Relaxed structures from a DFT study of Ni(iPr-dad)2 adsorbed on Ni/Si-terminated NiSi(111) precovered with 3.9 Cl per nm²

They can include metastable forms and reference structures, such as a clean host or a free molecule. Learned potentials proposed many of the starting structures, and made any amorphous part.

A slab (C16Cl6H32N4Ni57Si64), relaxed in rev-vdW-DF2 with the first 68 atoms held:
179
Lattice="12.7812 0 0 -2.3901 12.0786 0 0 0 30" pbc="T T F"
Si 12.391 1.375 6
Si 5.402 4.395 6
Si 11.195 7.415 6
Si 4.207 10.434 6
Ni 7.761 0.351 6.214
Ni 0.773 3.371 6.214
Ni 6.566 6.391 6.214
Ni -0.422 9.41 6.214
Si 2.795 2.331 6.349
Si 8.588 5.351 6.349
Si 1.6 8.37 6.349
Si 7.393 11.39 6.349
Si 8.068 2.721 6.425
Si 1.08 5.741 6.425
Si 6.873 8.76 6.425
Si -0.115 11.78 6.425
Ni 10.09 1.681 6.56
Ni 3.102 4.701 6.56
Ni 8.895 7.721 6.56
Ni 1.907 10.74 6.56
Si 5.46 0.657 6.774
Si 11.253 3.677 6.774
Si 4.265 6.697 6.774
Si 10.058 9.716 6.774
Ni 4.741 2.824 7.511
Ni 10.534 5.844 7.511
Ni 3.546 8.863 7.511
Ni 9.339 11.883 7.511
Ni 1.213 1.257 7.78
Ni 7.007 4.277 7.78
Ni 0.018 7.296 7.78
Ni 5.811 10.316 7.78
Si 7.483 0.404 8.517
Si 0.494 3.424 8.517
Si 6.288 6.443 8.517
Si -0.701 9.463 8.517
Ni 8.646 2.4 8.731
Ni 1.658 5.42 8.731
Ni 7.451 8.439 8.731
Ni 0.463 11.459 8.731
Si 10.668 1.36 8.866
Si 3.16 1.75 8.942
Si 3.68 4.379 8.866
Si 8.953 4.77 8.942
Si 9.473 7.399 8.866
Si 1.965 7.789 8.942
Si 2.485 10.419 8.866
Si 7.758 10.809 8.942
Ni 5.182 0.71 9.077
Ni 10.975 3.73 9.077
Ni 3.987 6.749 9.077
Ni 9.78 9.769 9.077
Si 6.345 2.706 9.291
Si -0.643 5.725 9.291
Si 5.15 8.745 9.291
Si -1.838 11.765 9.291
Ni -0.167 1.853 10.028
Ni 5.627 4.873 10.028
Ni -1.362 7.892 10.028
Ni 4.432 10.912 10.028
Ni 9.087 0.286 10.296
Ni 2.099 3.305 10.296
Ni 7.892 6.325 10.296
Ni 0.903 9.345 10.296
Si 8.368 2.453 11.033
Si 1.38 5.472 11.033
Si 7.173 8.492 11.033
Si 0.185 11.512 11.033
Ni 2.537 7.485 11.243
Ni 3.721 1.45 11.282
Ni 9.525 4.474 11.257
Ni 8.32 10.502 11.259
Si 5.747 0.365 11.427
Si 11.555 3.396 11.411
Si 4.036 3.818 11.438
Si 4.557 6.416 11.425
Si 9.833 6.84 11.436
Si 10.341 9.43 11.432
Si 11.037 0.779 11.452
Ni 4.856 8.762 11.541
Si 2.848 9.846 11.467
Ni -2.131 11.772 11.543
Ni 6.054 2.732 11.574
Ni -0.927 5.757 11.57
Si 1.419 1.714 11.772
Si 7.235 4.731 11.755
Si 0.257 7.75 11.754
Si 6.03 10.768 11.774
Ni 7.695 0.896 12.584
Ni 0.701 3.925 12.592
Ni 6.429 6.918 12.724
Ni -0.557 9.937 12.729
Ni 9.948 2.339 12.801
Ni 2.974 5.369 12.841
Ni 8.748 8.375 12.848
Ni 1.746 11.391 12.85
Ni 4.498 3.417 13.638
Si 9.165 4.347 13.647
Ni 10.301 6.427 13.626
Si 2.215 7.395 13.643
Ni 11.551 0.441 13.663
Si 3.349 1.354 13.665
Ni 3.367 9.499 13.673
Si 7.994 10.431 13.655
Si 5.435 8.598 13.843
Si -1.558 11.612 13.85
Si 6.433 2.33 13.946
Ni 6.838 4.577 13.919
Ni -0.134 7.609 13.914
Ni 1.038 1.735 13.957
Si 11.843 2.846 13.995
Si -0.539 5.365 13.957
Ni 5.663 10.797 13.966
Si 3.681 11.9 14.007
Si 4.845 5.698 14.122
Si 10.637 8.706 14.105
Si 9.35 0.624 14.227
Si 8.124 6.579 14.245
Si 1.159 9.591 14.25
Si 2.324 3.654 14.254
Cl 10.361 9.315 16.133
Cl 9.108 1.164 16.245
Cl 4.523 6.288 16.152
Cl 1.88 3.991 16.288
Cl 7.883 6.927 16.302
Cl 0.947 9.936 16.322
H 4.338 0.869 16.707
H 5.511 2.209 16.811
H 5.364 9.667 17.01
H 3.152 11.036 17.097
H 7.641 10.039 17.32
C 4.728 1.665 17.362
H 9.164 4.633 17.352
H 3.904 2.366 17.56
C 5.225 10.53 17.671
C 4.036 11.303 17.681
H 7.555 2.843 17.816
H 10.055 3.2 17.931
H 11.024 0.021 18.247
C 9.335 3.978 18.219
H 6.766 5.095 18.33
C 7.482 10.264 18.393
N 6.47 0.27 18.484
N 6.177 10.956 18.479
C 5.264 1.1 18.676
C 8.007 3.36 18.676
H 9.581 10.661 18.699
H 6.642 8.285 18.767
C 8.619 11.175 18.843
H 1.436 11.546 18.832
H 9.779 4.587 19.022
H 8.406 8.396 18.978
C 7.455 8.926 19.139
C 7.032 4.434 19.168
H 5.584 1.936 19.314
C 4.196 0.307 19.438
Ni 8.072 0.45 19.448
H 6.105 3.993 19.563
H 3.343 0.961 19.672
N 8.266 2.308 19.683
H 8.525 11.451 19.903
H 7.481 5.057 19.958
H 7.314 9.067 20.22
H 2.214 11.988 20.379
C 8.745 2.65 20.869
H 4.86 10.296 20.962
N 8.784 0.371 21.202
H 8.915 3.691 21.156
H 7.28 10.601 21.451
C 9.037 1.565 21.723
C 5.209 10.465 21.989
C 6.543 11.219 21.991
H 5.32 9.491 22.488
H 4.444 11.049 22.524
H 9.423 1.702 22.733
C 7.065 11.42 23.412
H 8.045 11.918 23.427
H 7.182 10.438 23.889
H 6.362 12.006 24.023

A slab (C16Cl6H32N4Ni57Si64, net moment 0.5 μB), relaxed in rev-vdW-DF2 with the first 68 atoms held:
179
Lattice="12.7812 0 0 -2.3901 12.0786 0 0 0 30" pbc="T T F"
Si 12.391 1.375 6
Si 5.402 4.395 6
Si 11.195 7.415 6
Si 4.207 10.434 6
Ni 7.761 0.351 6.214
Ni 0.773 3.371 6.214
Ni 6.566 6.391 6.214
Ni -0.422 9.41 6.214
Si 2.795 2.331 6.349
Si 8.588 5.351 6.349
Si 1.6 8.37 6.349
Si 7.393 11.39 6.349
Si 8.068 2.721 6.425
Si 1.08 5.741 6.425
Si 6.873 8.76 6.425
Si -0.115 11.78 6.425
Ni 10.09 1.681 6.56
Ni 3.102 4.701 6.56
Ni 8.895 7.721 6.56
Ni 1.907 10.74 6.56
Si 5.46 0.657 6.774
Si 11.253 3.677 6.774
Si 4.265 6.697 6.774
Si 10.058 9.716 6.774
Ni 4.741 2.824 7.511
Ni 10.534 5.844 7.511
Ni 3.546 8.863 7.511
Ni 9.339 11.883 7.511
Ni 1.213 1.257 7.78
Ni 7.007 4.277 7.78
Ni 0.018 7.296 7.78
Ni 5.811 10.316 7.78
Si 7.483 0.404 8.517
Si 0.494 3.424 8.517
Si 6.288 6.443 8.517
Si -0.701 9.463 8.517
Ni 8.646 2.4 8.731
Ni 1.658 5.42 8.731
Ni 7.451 8.439 8.731
Ni 0.463 11.459 8.731
Si 10.668 1.36 8.866
Si 3.16 1.75 8.942
Si 3.68 4.379 8.866
Si 8.953 4.77 8.942
Si 9.473 7.399 8.866
Si 1.965 7.789 8.942
Si 2.485 10.419 8.866
Si 7.758 10.809 8.942
Ni 5.182 0.71 9.077
Ni 10.975 3.73 9.077
Ni 3.987 6.749 9.077
Ni 9.78 9.769 9.077
Si 6.345 2.706 9.291
Si -0.643 5.725 9.291
Si 5.15 8.745 9.291
Si -1.838 11.765 9.291
Ni -0.167 1.853 10.028
Ni 5.627 4.873 10.028
Ni -1.362 7.892 10.028
Ni 4.432 10.912 10.028
Ni 9.087 0.286 10.296
Ni 2.099 3.305 10.296
Ni 7.892 6.325 10.296
Ni 0.903 9.345 10.296
Si 8.368 2.453 11.033
Si 1.38 5.472 11.033
Si 7.173 8.492 11.033
Si 0.185 11.512 11.033
Ni 2.536 7.485 11.238
Ni 3.722 1.45 11.281
Ni 9.525 4.472 11.257
Ni 8.322 10.501 11.26
Si 5.746 0.364 11.422
Si 11.549 3.392 11.415
Si 4.041 3.815 11.427
Si 4.559 6.42 11.42
Si 9.832 6.841 11.443
Si 10.345 9.43 11.436
Si 11.032 0.781 11.466
Ni 4.859 8.762 11.54
Si 2.851 9.842 11.467
Ni -2.136 11.775 11.548
Ni 6.057 2.728 11.573
Ni -0.928 5.759 11.571
Si 1.422 1.711 11.768
Si 7.238 4.729 11.753
Si 0.257 7.752 11.757
Si 6.031 10.769 11.768
Ni 7.69 0.897 12.587
Ni 0.701 3.921 12.582
Ni 6.434 6.918 12.722
Ni -0.556 9.937 12.739
Ni 9.944 2.339 12.826
Ni 2.971 5.365 12.821
Ni 1.741 11.382 12.84
Ni 8.752 8.377 12.858
Ni 4.502 3.408 13.623
Si 9.167 4.352 13.65
Ni 10.303 6.43 13.636
Si 2.209 7.391 13.637
Ni 11.538 0.444 13.689
Si 3.35 1.342 13.666
Ni 3.37 9.492 13.671
Si 7.99 10.432 13.655
Si 5.445 8.6 13.844
Ni 6.839 4.57 13.916
Ni -0.132 7.611 13.922
Ni 5.655 10.795 13.948
Si -1.573 11.605 13.854
Ni 1.04 1.728 13.954
Si 6.428 2.322 13.958
Si 11.853 2.849 13.995
Si -0.532 5.367 13.95
Si 3.666 11.891 13.996
Si 4.848 5.689 14.082
Si 10.641 8.709 14.123
Si 9.33 0.623 14.248
Si 2.331 3.646 14.228
Si 8.124 6.579 14.255
Si 1.164 9.594 14.267
Cl 4.517 6.323 16.095
Cl 10.379 9.296 16.166
Cl 8.926 1.009 16.283
Cl 1.946 4.053 16.251
Cl 7.863 6.884 16.313
Cl 1.038 10.011 16.333
H 11.033 3.604 16.64
H 10.625 6.068 16.993
H -0.332 7.263 17.029
H 1.714 0.537 17.167
H 9.369 3.965 17.158
H 11.93 0.104 17.263
H 0.041 2.343 17.359
C 10.422 3.982 17.475
C 0.122 6.553 17.729
C 10.819 5.399 17.853
H 2.078 7.551 17.955
C 1.636 1.114 18.102
H 2.398 1.904 18.084
C 0.224 1.7 18.232
N -0.533 5.506 18.187
C 11.956 0.588 18.25
H 10.54 3.3 18.331
C 1.427 6.733 18.271
H 4.126 4.644 18.403
H 10.951 0.979 18.46
H 4.211 7.268 18.615
H 8.933 5.841 18.828
H 1.846 0.435 18.944
H 9.805 11.885 18.988
C 10.007 5.895 19.055
N 1.766 5.843 19.178
H 10.263 6.937 19.298
N 0.176 2.597 19.408
Ni 0.462 4.48 19.449
C 3.866 4.619 19.471
H 3.277 3.712 19.667
C 3.874 7.152 19.655
H 10.215 5.263 19.932
C 3.069 5.871 19.86
H 3.297 8.045 19.939
H 4.795 4.57 20.058
H 4.772 7.113 20.288
C -0.003 2.072 20.611
H 12.57 1.01 20.764
H 2.833 5.789 20.936
N 0.409 4.224 21.32
C 0.132 2.981 21.684
H 0.911 6.164 21.802
H 11.24 5.916 22.076
C 0.525 5.282 22.336
H 0.013 2.68 22.729
C -0.857 5.643 22.891
H 2.481 4.613 23.032
H 11.489 4.793 23.438
C 1.513 4.923 23.45
H -0.779 6.494 23.582
H 1.135 4.105 24.081
H 1.677 5.795 24.099
